Simulation summary

Task: estimate the r2SCAN meta-GGA result for Cd₃Li(111) (Pm3̄m).
Answer: surface energy 0.52 J/m2

Task: estimate the HSE06 hybrid DFT result for Pd2P3S (Pbcn).
Answer: computed band gap 1.38 eV

Q: What does ensemble Monte Carlo (on r²SCAN's valleys corrected by HSE06) give for Hg2In2Se5 (C2) (bands: hse06, direction: fastest, kelvin: 300, field: 20, length: 50)?
A: The mean velocity of electrons over their first 50 nm at 20 kV/cm is 1.38 10⁷ cm/s and the electron mobility along the field by Monte Carlo is 1100 cm²/(V s).

Q: What does r2SCAN meta-GGA give for MnCu (P4/nmm)?
A: The largest atomic moment is 3.72 μB, the magnetisation is 0.00 T, the size of the spin polarisation at Fermi level is 0.00 % and the lead of parallel spins over the best other order is -249 meV per magnetic atom.

Q: What does r2SCAN meta-GGA give for Ga₃Na₂N₃H₂ (R3m) (temperature: 300)?
A: The lattice thermal conductivity along c at 300 K by the Boltzmann equation in r2SCAN is 5.41 W/(m K).

Task: estimate the HSE06+D3 result for CuSi₂BP₄ (I4̄2m).
Answer: computed least direct gap 1.48 eV and density 3.40 g/cm³

Task: estimate the HSE06 hybrid DFT result for CaBeF4 (I41/a) (temperature: 300).
Answer: lattice thermal conductivity in its best direction at 300 K by the Boltzmann equation in HSE06 4.72 W/(m K), mean lattice thermal conductivity with one isotope of each element at 300 K by the Boltzmann equation in HSE06 4.15 W/(m K), share of the heat-carrying phonons' scattering that is by four-phonon collisions at 300 K by the Boltzmann equation in HSE06 8.9 %, free path beyond which half of the heat is carried at 300 K by the Boltzmann equation in HSE06 8.5 nm, lattice thermal conductivity along a at 300 K by the Boltzmann equation in HSE06 4.72 W/(m K) and lattice thermal conductivity along b at 300 K by the Boltzmann equation in HSE06 4.72 W/(m K)

Task: estimate the r2SCAN meta-GGA result for Ni2In-type PtCs₂.
Answer: computed Kane energy of the transition across the least direct gap 0.55 eV and computed height of the onset of absorption above the band gap 0.41 eV

Task: estimate the r2SCAN meta-GGA result for Th₃Sc₂Be₃O₁₂ (Ia3̄d).
Answer: computed band gap 3.61 eV

Q: What does DFT (PBEsol) give for AgLi₂ (P6/mmm)?
A: The density is 4.31 g/cm³, the energy above competing phases is 7 meV/atom and the states at Fermi level is 0.36 per eV per atom.

Task: estimate the r2SCAN meta-GGA result for GaNdSrGeO₆ (P1̄).
Answer: formation energy -2.71 eV/atom

Q: What does r²SCAN+U give for V2P2O7 (C2/c)?
A: The bulk modulus is 121 GPa.